DFT results

| Formula | Symmetry | System | Method | Theoretical E_gap [eV] |
|---|---|---|---|---|
| SnTiSi2O7 | C2 | on the lattice of SnZrSi2O7 | hybrid DFT (HSE06) | 2.74 |
| InGa2AlP4 | P-42m, tetragonal | using the InGa2AlAs4 cell parameters | hybrid DFT (HSE06) | 1.71 |
| HfMoGa | P4/nmm, tetragonal | - | HISS | 0.00 |
| ZrTiSi2O8 | Immm, orthorhombic | using the ZrTiGe2O8 cell parameters | hybrid DFT (HSE06) | 2.80 |